Simulation summary

Pb$_7$SnSe$_8$ [Fm$\bar{3}$m, #225], (001) biaxial strain, ε = -0.5% | HSE06 | calculated smallest direct gap: 0.313 eV | energy relative to the unstrained cell: 0.659 meV/atom | mean in-plane stress, positive in tension: -0.713 GPa